Computed values

We ran r²SCAN+D3(BJ) on a sheet of HfNbSn2S8 (Pm) (1 layer) and found that its theoretical band gap is 0.00 eV.
We ran GGA-PBEsol on ordered Ta₀.₅Nb₂.₅Cd₂ (Cmmm, orthorhombic) and found that its density of states within about 0.4 eV of the Fermi level is 0.648 states/eV per atom and its energy of mixing from Ta3Cd2 and Nb3Cd2 in the I4/mmm structure is -2.735 meV/atom.
When a (11-20) film of Ba2MgAu6Al (about 10 Å thick (on the ordered crystal's own axes)) is calculated with GAM, the density of states within about 0.2 eV of the Fermi level is 0.441 states/eV per atom.
When ScPd5Ag2 (I4/mmm) is calculated with r²SCAN+D3(BJ), the volume is 15.6 Å³/atom.
We ran PBEsol+SOC on the (111) face of intermetallic Mn₃Ir (Pm3̄m, cubic) (film thickness 8.2 Å) (remark: doubtful) and found that its density of states within about 0.2 eV of the Fermi level is 1.206 states/eV per atom and its largest orbital moment on one atom, in size is 0.038 μB.
We ran r²SCAN on the (101̄0) face of intermetallic KSrBi (P6₃/mmc, hexagonal) (film thickness 10.2 Å) and found that its mean distance to the nearest neighbour is 3.337 Å, its distance between the film's outermost nuclei is 8.590 Å and its shortest distance between two atoms is 3.306 Å.
When neutral interstitial Y (Yᵢ) in ordered YTa₀.₅Nb₀.₅Si (P4̄m2, tetragonal) (24-atom supercell, referenced to the pure elements) is calculated with r²SCAN+D3(BJ)+SOC (remark: doubtful: it includes the strain energy of another functional's geometry), the formation energy is 3.46 eV.
When Ni6In2BiSb (P-6m2) is calculated with LDA, the density of states within about 0.4 eV of the Fermi level is 0.615 states/eV per atom.
We ran BLYP+D3 on the rubidium gold silicide RbAu₃Si (R3, rhombohedral) and found that its theoretical gap between filled and empty levels is 0.129 eV.
We ran r²SCAN on a neutral missing C atom (v_C) (site 5 of 7) in hafnium tantalum niobium carbide Hf₃TaNb₃C₇ (Cm, monoclinic) (42-atom simulation cell) and found that its mean outward shift of the defect site's first shell of neighbours is 0.119 Å and its largest shift of a host atom is 0.164 Å.
We ran PET-MAD-S 1.6 (machine-learned potential) on the (112̄0) face of ordered K₂Mg₀.₅Cd₀.₅Sn (P6̄m2, hexagonal) (film thickness 13.0 Å) and found that its surface energy is 0.35 J/m2.
We ran r²SCAN on a Sn substitutional on Bi (Sn_Bi) (6-fold site) in pilsenite (Bi₄Te₃) (R3̄m, rhombohedral) (on 1 of 16 sublattice sites) and found that its substitution energy is -0.07 eV.
We ran r²SCAN+D3(BJ) on Al₂SnIBr₅ (P1, triclinic) and found that its formation energy is -1.11 eV/atom.
When In substituting for Tl in LuTlS2 (R-3m) (1 in 7) is calculated with MS0 (remark: doubtful: it includes the strain energy of another functional's geometry), the substitution energy is 0.44 eV.
When a vanadium substitutional on Pt in platinum telluride PtTe (R3̄m, rhombohedral) (on 1 of 14 sublattice sites) is calculated with HSE (remark: doubtful: it includes the strain energy of another functional's geometry), the substitution energy is 0.62 eV.
We ran GGA-PBEsol on the (110) face of scandium chromium fluoride Sc₂CrF₈ (C2/m, monoclinic) (film thickness 15.3 Å) and found that its net magnetic moment is 0.36 μB/atom.